α-samarium metaborate by HSE06 (remark: 4f levels left out) → computed E<sub>g</sub>^dir 7.54 eV, bandgap calculated with spin–orbit coupling (SOC) 7.43 eV
Ge<sub>4</sub>MgS<sub>2</sub> (space group P-3m1) by HSE06+D3 → computed E<sub>g</sub>^dir 1.16 eV, density ρ 4.26 g/cm3, energy relative to competing phases 25 meV per atom
mercury oxide (space group P4<sub>1</sub>) by HSE06 → computed E<sub>g</sub>^dir 2.94 eV
InK<sub>3</sub>Sb<sub>10</sub>Sn<sub>6</sub>Zn<sub>7</sub> (space group R3c) by HSE06 → computed E<sub>g</sub>^dir 0.84 eV, bandgap calculated with spin–orbit coupling (SOC) 0.43 eV, density ρ 5.23 g/cm3, energy relative to competing phases 53 meV per atom
Ag2AuTaTe4 (space group P-42m) by HSE06 → computed E<sub>g</sub>^dir 2.14 eV
zinc blende cadmium(II) sulfide (space group F-43m) by HSE06 → computed E<sub>g</sub>^dir 2.14 eV [experiment: band gap 2.4 eV (zincblende, 300 K, direct)]
lutetium orthoniobate (space group I4<sub>1</sub>/amd) by HSE06 → computed E<sub>g</sub>^dir 5.74 eV, bandgap calculated with spin–orbit coupling (SOC) 5.71 eV, density ρ 6.52 g/cm3, energy relative to competing phases 110 meV per atom
LuNbO<sub>3</sub> (space group P2<sub>1</sub>) by HSE06 → computed E<sub>g</sub>^dir 2.23 eV, bandgap calculated with spin–orbit coupling (SOC) 2.18 eV